When Al2S3 (C2/m) is calculated with DFT-r2SCAN, the calculated band gap is 2.13 eV. Experiment gives Al2S3 (P61) a band gap of 4.1 eV.
We ran DFT-HSE06 on the (001) surface of Al8Cr (I4/mmm, No. 139) (3.9-Å-thick slab) and found that its calculated band gap is 0.00 eV.